Computed values

## cubic SiS<sub>2</sub> (silicon(IV) sulfide) (space group Pa-3), (001) face, film 11.4 angstroms in thickness
GGA-PBEsol results
remark: doubtful: the cells may differ in a second way, such as a distortion that only some of them made, so their differences needn't come from the stated change
electron affinity (EA): 3.6 eV

## lautite (AsCuS) (space group Pnma), (001) face, film 10.7 angstroms in thickness
RPBE results
vacuum work function: 4.7 eV